formula	symmetry	theory	cell volume per atom [Å^3/atom]
InGaAl2N4	Pm	PET-OMAD-S+D3(BJ) (machine-learned potential)	12